β-BiI, +3.6% biaxial strain in the (100) plane by PBE+D3(BJ) -> E(ε) − E(0) 9.293 meV per atom, average in-plane stress (σxx + σyy)/2 (tensile > 0) 1.000 GPa
Sn3Ge5 (space group Cm, #8) by LAK -> density of states within about 0.2 eV of the Fermi energy 0.079 states/eV per atom
LiCuO (space group I4/mmm), +3.38% shear strain between [110] and [001] by DFT-PBE (remark: doubtful) -> average electron effective mass 0.68 m₀
Mg4Zn3O7 (space group R-3m, #166), +2.25% uniaxial strain along [0001], other dimensions held by DFT (LDA) -> hole effective mass (harmonic mean over directions) 1.170 m₀